Computed values

According to PBEsol, the Pt_6 cluster on the clean wurtzite ZnO(10-10) surface (best structure from the search, no reaction with the substrate) (remark: the same calculation in r2SCAN+rVV10 missed its lab check; the intact adatom is only metastable; rests on an intact structure that is metastable against reacting with the surface) has an Eb = [n E_adatom/slab − E_cluster/slab − (n − 1) E_slab]/n of 1.65 eV and a detachment energy of one atom to an isolated adatom of 2.21 eV.
At the PBEsol level, Zn_5/InP(110) (clean surface) (best structure from the search, no reaction with the substrate) (remark: the same calculation in r2SCAN+rVV10 missed its lab check; the intact adatom is only metastable; the flat form isn't level) shows an Eb = [n E_adatom/slab − E_cluster/slab − (n − 1) E_slab]/n of 0.06 eV and a detachment energy of one atom to an isolated adatom of 0.23 eV.
At the PBEsol level, a 6-atom Au nanocluster on the (101) face of α-cristobalite SiO2 carrying 2.4 Me3SiO groups/nm² and 2.4 OH groups/nm² (best structure from the search, no reaction with the substrate) (remark: the same calculation in r2SCAN+rVV10 missed its lab check; may include a change of the surface itself; an atom lies within the surface; includes the cost of raising sunken adatoms to the surface) shows an Eb = [n E_adatom/slab − E_cluster/slab − (n − 1) E_slab]/n of 1.92 eV and a detachment energy of one atom to an isolated adatom of 3.11 eV.
According to HSE06+D3(BJ)//r²SCAN+rVV10, the Ru_4 cluster supported on bare rutile TiO2(110) (best structure from the search, no reaction with the substrate) (remark: the same calculation in r2SCAN+rVV10 missed its lab check; the intact adatom is only metastable; depends on the slab's thickness) has an Eb = [n E_adatom/slab − E_cluster/slab − (n − 1) E_slab]/n of 1.20 eV.
According to PBEsol, Re_3 on β-Mo2N-structured tetragonal W2N(001), bare surface (best structure found, including reacted configurations) (remark: the same calculation in r2SCAN+rVV10 missed its lab check; it reacts with the surface, and a lower structure may well be missing; the surface is metastable, as it has a lower form) has an Eb = [n E_adatom/slab − E_cluster/slab − (n − 1) E_slab]/n of 0.35 eV, a ΔE per atom relative to bulk metal of 0.64 eV and an E_bind per atom, free-atom reference (positive = stable) of 8.15 eV.
According to PBEsol, Zn_2 on hydroxylated m-HfO2(-111) (2.3 terminal and 2.3 bridging OH groups per nm²) (best structure from the search, no reaction with the substrate) (remark: the same calculation in r2SCAN+rVV10 missed its lab check) has an Eb = [n E_adatom/slab − E_cluster/slab − (n − 1) E_slab]/n of 0.06 eV, a detachment energy of one atom to an isolated adatom of 0.13 eV, a ΔE per atom relative to bulk metal of 1.20 eV and an E_bind per atom, free-atom reference (positive = stable) of 0.38 eV.
At the r²SCAN+rVV10 level, a 5-atom Zn cluster on β-Si3N4(10-10) with 4.5 NH2 and 4.5 NH per nm² (lowest form found, unreacted with the surface) (remark: this method missed its lab check) shows an Eb = [n E_adatom/slab − E_cluster/slab − (n − 1) E_slab]/n of 0.43 eV, a ΔE per atom relative to bulk metal of 1.02 eV, an E_bind per atom, free-atom reference (positive = stable) of 0.67 eV and an energy required to break up into separate 3- and 2-atom clusters on the surface of 1.22 eV.
At the PBEsol level, a 2-atom Sn cluster on bare WC(0001), ending in W (lowest form found, unreacted with the surface) (remark: the same calculation in r2SCAN+rVV10 missed its lab check) shows an Eb = [n E_adatom/slab − E_cluster/slab − (n − 1) E_slab]/n of 0.30 eV and a detachment energy of one atom to an isolated adatom of 0.59 eV.
At the HSE06+D3(BJ)//r²SCAN+rVV10 level, a 2-atom Mn cluster on Si(111), with one H on each top Si atom (lowest form found, including any reaction with the surface) (remark: the same calculation in r2SCAN+rVV10 missed its lab check; an atom lies within the surface; includes the cost of raising sunken adatoms to the surface; it reacts with the surface, and a lower structure may well be missing; its magnetic state differs between methods) shows an Eb = [n E_adatom/slab − E_cluster/slab − (n − 1) E_slab]/n of 0.76 eV.
According to PBEsol, a 2-atom Al cluster on Mo(110), with half a layer of O in threefold hollows (2×1) (lowest form found, including any reaction with the surface) (remark: the same calculation in r2SCAN+rVV10 missed its lab check; it reacts with the surface, and a lower structure may well be missing) has an Eb = [n E_adatom/slab − E_cluster/slab − (n − 1) E_slab]/n of 0.49 eV, a ΔE per atom relative to bulk metal of -0.16 eV and an E_bind per atom, free-atom reference (positive = stable) of 3.97 eV.
At the r²SCAN+rVV10 level, a 4-atom Re cluster on hydroxylated α-Al2O3(0001), with 15.3 bridging OH per nm² (lowest form found, unreacted with the surface) (remark: this method missed its lab check) shows an Eb = [n E_adatom/slab − E_cluster/slab − (n − 1) E_slab]/n of 2.92 eV, a ΔE per atom relative to bulk metal of 4.25 eV, an E_bind per atom, free-atom reference (positive = stable) of 3.71 eV and an energy required to break up into separate 2- and 2-atom clusters on the surface of 5.10 eV.
At the HSE06+D3(BJ)//r²SCAN+rVV10 level, a 4-atom Nb cluster on monolayer MoSe2 (lowest form found, unreacted with the surface) (remark: the same calculation in r2SCAN+rVV10 missed its lab check) shows an Eb = [n E_adatom/slab − E_cluster/slab − (n − 1) E_slab]/n of 1.67 eV and an E_bind per atom, free-atom reference (positive = stable) of 4.11 eV.
According to r²SCAN+rVV10, Sn_6/ZrN(100) (clean surface) (best structure from the search, no reaction with the substrate) (remark: this method missed its lab check; the flat form isn't level) has an Eb = [n E_adatom/slab − E_cluster/slab − (n − 1) E_slab]/n of -0.27 eV, a detachment energy of one atom to an isolated adatom of -0.63 eV, an E_bind per atom, free-atom reference (positive = stable) of 3.62 eV, an energy required to break up into separate 4- and 2-atom clusters on the surface of -0.42 eV and an energy required to break up into separate 3- and 3-atom clusters on the surface of -0.53 eV.
According to r²SCAN+rVV10, a 3-atom palladium cluster supported on monolayer HfS2 in the 1T phase (best structure from the search, no reaction with the substrate) (remark: this method missed its lab check) has an Eb = [n E_adatom/slab − E_cluster/slab − (n − 1) E_slab]/n of -0.19 eV and an E_bind per atom, free-atom reference (positive = stable) of 3.49 eV.
At the r²SCAN+rVV10 level, a 5-atom Sn cluster on monolayer WS2 (lowest form found, unreacted with the surface) (remark: this method missed its lab check) shows an Eb = [n E_adatom/slab − E_cluster/slab − (n − 1) E_slab]/n of 1.62 eV, a detachment energy of one atom to an isolated adatom of 2.18 eV, an E_bind per atom, free-atom reference (positive = stable) of 2.63 eV and an energy required to break up into separate 3- and 2-atom clusters on the surface of 2.91 eV.
According to r²SCAN+rVV10, a 2-atom Sb cluster on TiN(111) capped by 1 ML O occupying the N sites of the following layer (best structure from the search, no reaction with the substrate) (remark: this method missed its lab check; an idealized termination) has an Eb = [n E_adatom/slab − E_cluster/slab − (n − 1) E_slab]/n of 1.04 eV, a detachment energy of one atom to an isolated adatom of 2.09 eV and an E_bind per atom, free-atom reference (positive = stable) of 1.69 eV.
According to HSE06+D3(BJ)//r²SCAN+rVV10, Ru_4 cluster on the clean m-WO3(001) surface (best structure from the search, no reaction with the substrate) (remark: the same calculation in r2SCAN+rVV10 missed its lab check; the program warned about an electronic state; the flat form isn't level) has an Eb = [n E_adatom/slab − E_cluster/slab − (n − 1) E_slab]/n of 0.56 eV, an E_bind per atom, free-atom reference (positive = stable) of 3.46 eV and an energy required to break up into separate 2- and 2-atom clusters on the surface of 1.77 eV.
According to r²SCAN+rVV10, W_2/NiAl(110) (clean surface) (best structure from the search, no reaction with the substrate) (remark: this method missed its lab check) has an Eb = [n E_adatom/slab − E_cluster/slab − (n − 1) E_slab]/n of 0.80 eV, a detachment energy of one atom to an isolated adatom of 1.60 eV, a ΔE per atom relative to bulk metal of 3.34 eV and an E_bind per atom, free-atom reference (positive = stable) of 5.01 eV.
According to PBEsol, W_4 cluster on the clean m-ZrO2(-111) surface (best structure from the search, no reaction with the substrate) (remark: the same calculation in r2SCAN+rVV10 missed its lab check; rests on an intact structure that is metastable against reacting with the surface) has an Eb = [n E_adatom/slab − E_cluster/slab − (n − 1) E_slab]/n of 2.57 eV, a detachment energy of one atom to an isolated adatom of 3.79 eV and an energy required to break up into separate 2- and 2-atom clusters on the surface of 4.43 eV.
At the RPBE level, a 4-atom Mg cluster on H-terminated Ru(0001), H in fcc sites at full monolayer coverage (best structure from the search, no reaction with the substrate) (remark: the same calculation in r2SCAN+rVV10 missed its lab check) shows an Eb = [n E_adatom/slab − E_cluster/slab − (n − 1) E_slab]/n of 0.23 eV, a detachment energy of one atom to an isolated adatom of 0.09 eV, a ΔE per atom relative to bulk metal of 0.22 eV, an E_bind per atom, free-atom reference (positive = stable) of 1.12 eV and an energy required to break up into separate 2- and 2-atom clusters on the surface of 0.27 eV.
At the RPBE level, a 2-atom Ni cluster on bare C54-TiSi2(001) (best structure found, including reacted configurations) (remark: the same calculation in r2SCAN+rVV10 missed its lab check; may include a change of the surface itself; it reacts with the surface, and a lower structure may well be missing; the thin slab distorts; the surface is metastable, as it has a lower form) shows an Eb = [n E_adatom/slab − E_cluster/slab − (n − 1) E_slab]/n of 0.08 eV.
According to HSE06+D3(BJ)//r²SCAN+rVV10, a 2-atom silver cluster supported on monolayer SnS2 in the 1T phase (best structure from the search, no reaction with the substrate) (remark: the same calculation in r2SCAN+rVV10 missed its lab check; the program warned about an electronic state) has an Eb = [n E_adatom/slab − E_cluster/slab − (n − 1) E_slab]/n of -0.12 eV, a detachment energy of one atom to an isolated adatom of -0.25 eV and an E_bind per atom, free-atom reference (positive = stable) of 1.44 eV.
At the r²SCAN+rVV10 level, Nb_5/GaN(10-10) (clean surface) (best structure from the search, no reaction with the substrate) (remark: this method missed its lab check; the intact adatom is only metastable; a larger cell may hold a lower, longer shape) shows an Eb = [n E_adatom/slab − E_cluster/slab − (n − 1) E_slab]/n of 0.55 eV and a detachment energy of one atom to an isolated adatom of 0.79 eV.
According to HSE06+D3(BJ)//r²SCAN+rVV10, a cluster of 4 Mg atoms on a 4H-SiC(0001) surface whose top-layer Si atoms are each terminated by a single H (best structure from the search, no reaction with the substrate) (remark: the same calculation in r2SCAN+rVV10 missed its lab check; a larger cell may hold a lower, longer shape) has an Eb = [n E_adatom/slab − E_cluster/slab − (n − 1) E_slab]/n of 0.25 eV, an E_bind per atom, free-atom reference (positive = stable) of 0.51 eV and an energy required to break up into separate 2- and 2-atom clusters on the surface of 0.56 eV.
According to r²SCAN+rVV10, Ta_4/TaC(100) (clean surface) (best structure from the search, no reaction with the substrate) (remark: this method missed its lab check; the intact adatom is only metastable) has an Eb = [n E_adatom/slab − E_cluster/slab − (n − 1) E_slab]/n of 1.73 eV.
At the rev-vdW-DF2 level, Ti_4/ML-MoTe2 (ML = monolayer) (best structure from the search, no reaction with the substrate) (remark: the same calculation in r2SCAN+rVV10 missed its lab check; rests on an intact structure that is metastable against reacting with the surface) shows an Eb = [n E_adatom/slab − E_cluster/slab − (n − 1) E_slab]/n of 1.25 eV, a detachment energy of one atom to an isolated adatom of 1.34 eV, a ΔE per atom relative to bulk metal of 2.12 eV, an E_bind per atom, free-atom reference (positive = stable) of 3.27 eV and an energy required to break up into separate 2- and 2-atom clusters on the surface of 2.92 eV.
According to r²SCAN+rVV10, a 5-atom Sb cluster on Ag(111) (lowest form found, unreacted with the surface) (remark: this method missed its lab check) has an Eb = [n E_adatom/slab − E_cluster/slab − (n − 1) E_slab]/n of 0.44 eV, a detachment energy of one atom to an isolated adatom of 0.42 eV, an E_bind per atom, free-atom reference (positive = stable) of 3.13 eV and an energy required to break up into separate 3- and 2-atom clusters on the surface of 0.45 eV.
At the RPBE level, a 3-atom Pt cluster on Rh(111) (lowest form found, unreacted with the surface) (remark: the same calculation in r2SCAN+rVV10 missed its lab check) shows an Eb = [n E_adatom/slab − E_cluster/slab − (n − 1) E_slab]/n of 0.34 eV, a detachment energy of one atom to an isolated adatom of 0.74 eV, a ΔE per atom relative to bulk metal of 0.43 eV and an E_bind per atom, free-atom reference (positive = stable) of 4.39 eV.
According to r²SCAN+rVV10, a supported In_4 cluster on θ-TaN(0001) terminated by a complete NH layer at the next N positions (best structure from the search, no reaction with the substrate) (remark: this method missed its lab check; the program warned about an electronic state; the slab's magnetism may be an artefact; an idealized termination) has an Eb = [n E_adatom/slab − E_cluster/slab − (n − 1) E_slab]/n of -0.26 eV, a detachment energy of one atom to an isolated adatom of -0.42 eV, an E_bind per atom, free-atom reference (positive = stable) of 1.88 eV and an energy required to break up into separate 2- and 2-atom clusters on the surface of -0.43 eV.
At the RPBE level, Sn_6 adsorbed on the (2×1) O/W(110) surface with 0.50 ML O in triply coordinated sites (best structure from the search, no reaction with the substrate) (remark: the same calculation in r2SCAN+rVV10 missed its lab check; the flat form isn't level) shows an Eb = [n E_adatom/slab − E_cluster/slab − (n − 1) E_slab]/n of -0.10 eV, a detachment energy of one atom to an isolated adatom of -0.06 eV, an E_bind per atom, free-atom reference (positive = stable) of 2.72 eV and an energy required to break up into separate 3- and 3-atom clusters on the surface of -0.41 eV.
At the r²SCAN+rVV10 level, Re_5 adsorbed on a 2D h-BN monolayer (best structure from the search, no reaction with the substrate) (remark: this method missed its lab check) shows an Eb = [n E_adatom/slab − E_cluster/slab − (n − 1) E_slab]/n of 3.56 eV, a detachment energy of one atom to an isolated adatom of 5.21 eV, a ΔE per atom relative to bulk metal of 4.18 eV, an E_bind per atom, free-atom reference (positive = stable) of 3.78 eV and an energy required to break up into separate 3- and 2-atom clusters on the surface of 6.60 eV.
At the r²SCAN+rVV10 level, Ni_6/RuO2(110) (clean surface) (best structure from the search, no reaction with the substrate) (remark: this method missed its lab check; rests on an intact structure that is metastable against reacting with the surface; the slab's magnetism may be an artefact) shows an Eb = [n E_adatom/slab − E_cluster/slab − (n − 1) E_slab]/n of 0.67 eV, a detachment energy of one atom to an isolated adatom of 0.80 eV, a ΔE per atom relative to bulk metal of 0.81 eV, an E_bind per atom, free-atom reference (positive = stable) of 4.04 eV, an energy required to break up into separate 4- and 2-atom clusters on the surface of 0.89 eV and an energy required to break up into separate 3- and 3-atom clusters on the surface of 0.75 eV.